Crystal	Symmetry	Theory	Remark	Mean surface energy of the equilibrium shape [J/m²]	Share of the equilibrium shape on its main form of face [%]	Elongation of the equilibrium shape
Zr5Cd4PbB8	P-3m1	r²SCAN	with most of the surface rearranged	0.58	79	1